Calculated properties

When cobalt replacing boron in cubic BAs in F-43m, #216 (defect charge -1, spin moment 3 μB, concentration 1·10²⁰ cm⁻³, neglecting scattering by free electrons and holes) is calculated with PBEsol (partly with r2SCAN force constants) + T-matrix and Boltzmann transport (remark: the same calculation in r2SCAN missed its lab check on dopants that give free carriers; leaves out scattering by the defect's spin or reorientation; from a small supercell, whose images affect the defect strongly), the lattice thermal conductivity at 300 K (free paths limited by boundaries to 20 nm) is 18.2 W/(m K), the lattice thermal conductivity at 300 K (free paths limited by boundaries to 100 nm) is 48.4 W/(m K) and the lattice thermal conductivity at 300 K (free paths limited by boundaries to 1000 nm) is 96.3 W/(m K).
When an O atom (bonded to 3 In; 3.84 Å from the defect) at an O vacancy (charge 0; the missing O was bonded to 3 In; nearest metals In at 1.8 Å, In at 1.8 Å, In at 3.0 Å, In at 3.2 Å and In at 3.5 Å) in amorphous In-Ga-Zn oxide (In:Ga:Zn = 10:1:1) is calculated with LAK on r2SCAN geometries (remark: such values missed their lab check; a learned potential made the glass), the quadrupole coupling C_Q of ¹⁷O is 5.33 MHz.
When an interstitial lithium atom in corundum-type Ga2O3 is calculated with r2SCAN with HSE06 band edges + a hydrogenic model with r2SCAN's band mass (remark: a lower state may be missing; the host's gap may be too narrow), the transition level above valence band (+1/0) is 4.62 eV and the transition level below conduction band (+1/0) is 0.02 eV.
We ran r2SCAN on HSE06 geometries on tin replacing zirconium in monoclinic ZrO2 (charge +1, spin 1/2, about C1 symmetry, nucleus: Zr with 7 O at 2.04 to 2.25 Å, 2.22 Å from the atom with the most spin) (remark: the isotropic part is numerically unsure by about 3 MHz; the isotropic part lacks core polarization; in a test radical the isotropic part was over 25% off the all-electron value) and found that its isotropic ⁹¹Zr hyperfine coupling a is 8.09 MHz.
We ran transition-state theory on rev-vdW-DF2//r2SCAN+rVV10 on (dimethylamino)dimethyl(3,3,3-trifluoropropyl)silane adsorbed on Ru (0001), bare (1.01 nm² supercell) (remark: this method missed its lab check on desorption) and found that its Arrhenius activation energy of molecular desorption (250 °C) is 1.20 eV, its log10 of the rate constant of molecular desorption in s⁻¹ (150 °C) is 5.6, its log10 of the rate constant of molecular desorption in s⁻¹ (250 °C) is 8.4, its log10 of the rate constant of molecular desorption in s⁻¹ (350 °C) is 10.2 and its log10 of the rate constant of molecular desorption in s⁻¹ (450 °C) is 11.5.
We ran PBE0-D3(BJ)/SMD//B3LYP-D4 on the aqueous cleavage of the Si-C bond of Si(CH2SiH3)(OH)2-CH2SiH3 (a cluster model of SiC or SiCO) by water (helped by H2PO4⁻) (3 additional explicit water molecules, 1 M etchant, dissociative pathway) (remark: this method missed its lab check; the change with temperature is unreliable) and found that its log10 of the Eyring rate per bond in s⁻¹ (80 °C, 1 mol/L of etchant) is -9.7 and its log10 of the Eyring rate per bond in s⁻¹ (160 °C, 1 mol/L of etchant) is -7.4.
When the gas-phase dissociative ionization e⁻ + GeEt2Cl2 → GeEt2Cl + Cl⁺ + 2 e⁻ is calculated with ωB97M-V//ωB97X-D3(BJ) (remark: not checked against measurements), the thermochemical threshold energy at 0 K is 17.30 eV.
When a substitutional indium dopant in Si (total magnetic moment 1 μB for q = 0 and 0 μB for q = -1) is calculated with DD-r2SCAN (remark: depends on the cell's size; such values missed their lab check), the relaxation energy (charge 0, from the geometry of charge -1) is 0.02 eV, the Huang Rhys factor (charge 0, from the geometry of charge -1) is 0.98, the effective phonon energy (charge 0, along the 0/-1 configuration coordinate) is 24 meV, the relaxation energy (charge -1, from the geometry of charge 0) is 0.03 eV, the Huang Rhys factor (charge -1, from the geometry of charge 0) is 1.1 and the effective phonon energy (charge -1, along the 0/-1 configuration coordinate) is 29 meV.